First-principles data

1. Ta3B2 (P4/mbm), Hf substituting for Ta (12-fold site), 1 in 24: vdW-DF3-opt1 (remark: doubtful: it includes the strain energy of another functional's geometry) substitution energy 0.67 eV
2. LiMoS2 (P-1), Se substituting for S (site 3 of 4), 1 in 24: GGA-PBEsol substitution energy 0.57 eV
3. γ-lithium tetrathiophosphate, N-for-S substitution (NS) (site 2 of 3), site fraction 1/16: MACE-MPA-0 (machine-learned potential) substitution energy 1.19 eV
4. Hg2SeTe (I-42d), S substituting for Te, 1 in 8: WC (remark: doubtful: it includes the strain energy of another functional's geometry) substitution energy -0.18 eV
5. MgCu$_2$SnTe$_4$ (I-42m), Nb-for-Sn substitution (NbSn), site fraction 1/4: GGA-PBEsol substitution energy 1.04 eV
6. Ti4Co7Ge6 (Im-3m), V substituting for Ge, 1 in 12: HSE (remark: doubtful: it includes the strain energy of another functional's geometry) substitution energy 0.73 eV
7. RbKSc$_2$S$_4$ (P-6m2), Lu-for-Sc substitution (LuSc), site fraction 1/8: PET-OMat-S (machine-learned potential) substitution energy -0.44 eV
8. gallium monosulfide (R-3m), Zn-for-S substitution (ZnS), site fraction 1/14: LDA (remark: doubtful: it includes the strain energy of another functional's geometry) substitution energy 4.00 eV
9. TiNb$_5$Al$_2$C$_4$ (P3m1), Zr-for-Nb substitution (ZrNb) (site 2 of 5), site fraction 1/20: SOGGA (remark: doubtful: it includes the strain energy of another functional's geometry) substitution energy -0.13 eV
10. stannite-type CuZn$_2$InS$_4$, Ga-for-Zn substitution (GaZn), site fraction 1/8: MS-PBEl (remark: doubtful: it includes the strain energy of another functional's geometry) substitution energy 1.40 eV
11. NaScAg$_2$Cl$_6$ (R3), Hg-for-Ag substitution (HgAg) (site 2 of 2), site fraction 1/8: PET-OMat-S+D3(BJ) (machine-learned potential) substitution energy 0.71 eV
12. HfPtS2Se2 (P3m1), Te substituting for Se (next to 3 Pt), 1 in 8: SevenNet-l3i5+D3(BJ) (machine-learned potential) substitution energy 0.22 eV